DFT results

| crystal | space group | system | functional | result |
|---|---|---|---|---|
| ZnBa2SbP | P2_1/m | (100) surface, outermost layer P, subsurface Ba | r2SCAN+rVV10 | outer atoms move out from slab middle (P) 0.15 Å |
| Al5Rh6Mg | Immm | (011) surface, outermost layer a half layer of Mg, subsurface Rh | DFT (r2SCAN) | outer atoms move out from slab middle (Mg) 0.07 Å |